## a-InGaZnO4, O atom (bonded to 3 In and 1 Zn; 2.72 Å from the defect) at an O vacancy holding two H (charge +2; as one H on metal and a hydroxyl; the missing O was bonded to 3 In and 1 Ga; nearest metals In at 2.1 Å, In at 2.2 Å, Ga at 2.3 Å, In at 2.4 Å and Ga at 3.4 Å)
r2SCAN meta-GGA results
remark: such values missed their lab check; a learned potential made the glass
C_Q (e²qQ/h) of ¹⁷O: 4.54 MHz
electric field gradient asymmetry parameter: 0.47